DFT results

DFT-r2SCAN predicts that the LuVRu4Sn2(312) surface (No. 123) has a surface energy of 2.14 J/m².
DFT-PBEsol predicts that the Cr6PdGa4(001) surface (No. 123) has a surface energy of 1.25 J/m².
DFT-r2SCAN gives the (10-10) surface of NaSiBO4 (P63) a surface energy of 0.99 J/m².
r2SCAN+rVV10 predicts that the (001) surface of Cs8MoAs14S4 (C2) has a surface energy of 0.21 J/m².
r2SCAN+rVV10 predicts that the InMo3S3(12-30) surface (No. 176) has a surface energy of 0.34 J/m².
DFT-r2SCAN gives the Co2NiZnGa2(11-20) surface (No. 164) a surface energy of 1.61 J/m².
DFT-r2SCAN gives the orthorhombic magnesium tin nitride(001) surface (remark: may be polar) a surface energy of 2.20 J/m².
DFT-r2SCAN gives the (100) surface of Ac5Rh2 (C2/c) a surface energy of 0.68 J/m².
DFT-r2SCAN predicts that the ordered Na0.5Li0.5LuN4O12(110) surface (No. 1) has a surface energy of 0.07 J/m².
r2SCAN+rVV10 gives the niobium triselenide(100) surface (No. 11) a surface energy of 0.33 J/m².
r2SCAN+rVV10 predicts that the (110) surface of Ca3Bi2O (Cmcm) has a surface energy of 0.69 J/m².
r2SCAN+rVV10 gives the (100) surface of VSI (Pnma) a surface energy of 0.13 J/m².